DFT results

crystal, case, theory, remark, deformation energy of the surface [eV], deformation energy of the adsorbate [eV], interaction energy of the deformed adsorbate and surface [eV], nonlocal dispersion term of the adsorption energy [eV]
SiMe3(NEt2) adsorbed on α-cristobalite SiO2(101) with 2.4 OSiMe3 and 2.4 OH per nm², 0.61 intact molecules per nm², r2SCAN+rVV10, one of several forms of this termination, 0.05, 0.01, -0.62, -0.44